Within RPBE//r2SCAN+rVV10, the etch step *IrBr2 + *Br → IrBr3(g) (the Ir is an adatom, and takes Br from the terrace) on Ir(111) with 1.0 Br/nm² on the terrace (1.02 nm² slab cell) (remark: not checked against measurements) is found to have a reaction energy to the adsorbed product in its most stable configuration found of -0.04 eV.